Calculated properties

Task: estimate the r²SCAN+rVV10 result for the etch step *CoI + *I → CoI2(g) (the Co is an adatom, and takes I from the terrace) on Co(0001) with a terrace I coverage of 4.8 nm⁻² (A = 0.84 nm² per surface cell) (remark: other bonds change too).
Answer: Bader atomic charge of the reacting iodine atom in the transition-state structure -0.28 e